Computed values

Task: estimate the HSE06 result for Cd3Zr2O7 [Cmc21].
Answer: calculated band gap 3.6 eV

Q: What does HSE06 give for orthorhombic BaHf₄N₆ [Cmcm, No. 63]?
A: The calculated band gap is 1.2 eV.

Task: estimate the HSE06 result for cubic ordered CsIn₀.₅Al₀.₅F₃ [Fm-3m, No. 225].
Answer: calculated band gap 5.6 eV

Q: What does HSE06 give for tetragonal O₄Sb₂Zn [P4₂/mbc, No. 135]?
A: The calculated band gap is 3.5 eV.